Computed values

* bare (111)-oriented iridium surface, surface Ir atom (bonded to 9 Ir, and to Hf of the adsorbate; 0.1 Å above the adsorbate-free surface's top heavy atom) beside the adsorbed product of the step Hf(NMe2)4 → Hf(NMe2)3* + NMe2*, areal coverage of 0.98 per square nanometer: r2SCAN+rVV10 (remark: the product may have lower forms) shortest Ir–Ir bond length 2.67 Å, maximum Ir–Ir bond length 2.84 Å, d(Ir–Hf_ads) 2.58 Å